Calculated properties

[hybrid DFT (HSE06)] interstitial O near the interface of HfO2 on Si(001), 0.7 Å into the Si from interface 1, the upper (001) face of Si against HfO2, bonded to 2 Hf + 1 Si at charge 0, bonded to 3 Hf at charge -2 (remark: one site in one model; one charge is only metastable; includes a wider rearrangement of the stack; the defect moves or rebonds away from this site; not converged with the cell's size; its depth differs with its charge; this method missed its lab check): thermodynamic charge-state transition energy (0/-2) from the top of the silicon valence band = 1.56 eV, E_c − E(0/-2), Si = -0.43 eV, E_t − E_v (0/-2), a-HfO2 = 3.77 eV, conduction band minimum of amorphous HfO2 minus the (0/-2) charge transition level = 1.78 eV
[DFT (r2SCAN)] interstitial H near the Si(111)/Si3N4 interface, 5.8 Å on the Si side of interface 1, coordinated by 2 Si at charge +1 and by 1 Si at charge -1 (remark: one site in one model; the same calculation in HSE06 missed its lab check): thermodynamic charge-state transition energy (+1/-1) from the top of the silicon valence band = 0.60 eV